r2SCAN ΔSCF on HSE06 geometries gives a Hf atom (bonded to 5 O at 1.94 to 2.18 Å; 2.2 Å from the defect's centre; 0.4 Å into the amorphous SiO2 from the SiO2/HfO2 interface nearest the channel's upper face) at an O vacancy (charge 0; 1.0 Å into the amorphous SiO2 from the SiO2/HfO2 interface nearest the channel's upper face) in a stack of HfO2 on SiO2/Si(110) (remark: atoms' shifts narrowly missed their lab check; one small model of the interface; a final state kept from drawing electrons into an empty level; the frozen core made Hf's shifts 21% too large in test molecules; includes this model's interface dipole) an E_B − ⟨E_B⟩ for Hf 4f (average taken inside the amorphous HfO2 without the defect) of 0.28 eV. HSE06 ΔSCF gives a Hf atom (bonded to 6 O at 2.04 to 2.17 Å; 2.1 Å from the defect's centre; 1.6 Å into the monoclinic HfO2 from the interface) at an O vacancy (charge +2; 0.7 Å into the monoclinic HfO2 from the interface) in a stack of monoclinic HfO2(001) on amorphous SiO2 (remark: atoms' shifts narrowly missed their lab check; one small model of the interface; the frozen core made Hf's shifts 21% too large in test molecules) a Hf 4f core-electron binding energy (CEBE) minus its mean inside the monoclinic HfO2 without the defect of 1.12 eV. HSE06 ΔSCF gives a Hf atom (bonded to 5 O at 1.97 to 2.09 Å; 3.8 Å from the defect's centre; 1.5 Å into the orthorhombic Hf0.5Zr0.5O2 from the interface) at an O vacancy with added N (charge +5; 1.0 Å into the amorphous SiO2 from the interface) in a stack of layer of (100)-oriented o-Hf0.5Zr0.5O2 with an amorphous SiO2 underlayer (remark: atoms' shifts narrowly missed their lab check; one small model of the interface; the alloy is an ordered stand-in; includes a wider rearrangement of the stack; atoms move off their sites; the passivant doesn't stay bonded at the defect; the frozen core made Hf's shifts 21% too large in test molecules) a ΔBE Hf 4f vs. the mean reference line in pristine orthorhombic Hf0.5Zr0.5O2 of 1.07 eV.